DFT results

| Compound | Case | Theory | Remark | Result |
|---|---|---|---|---|
| bare Ru(0001) slab | Cl atom (bonded to 3 Ru of the surface) of reacted SiHCl3 (split into Cl2Si (on Ru), H (on Ru) and Cl (on Ru)), adsorbate coverage of 0.99 per nm² | r2SCAN on r2SCAN+rVV10 geometries | other products may be lower | Bader charge of Cl (ground state) -0.46 e; Bader charge of Cl (with the core hole, counting its charge) -0.02 e; adsorbate's gain of Bader electrons with the core hole (which overstates the charge transfer) 0.62 |
| bare, unpassivated (0001) surface of the α polymorph of Al$_{2}$O$_{3}$ | Cl atom (bonded to O of the surface) of reacted Cl2 (split into Cl (on O) and Cl (on Al)), adsorbate coverage of 0.73 per nm² | r2SCAN on r2SCAN+rVV10 geometries | other products may be lower; less sure, as electrons probably drifted into a level that the hole pulls down | Bader charge of Cl (with the core hole, counting its charge) 0.54 e; adsorbate's gain of Bader electrons with the core hole (which overstates the charge transfer) 0.62 |